PBEsol run on monoclinic Al₂GaIn₂As₅ [C2] finished: E_form = -0.31 eV/atom
PBEsol run on orthorhombic K₂RbCl₃ [Immm] finished: E_form = -1.98 eV/atom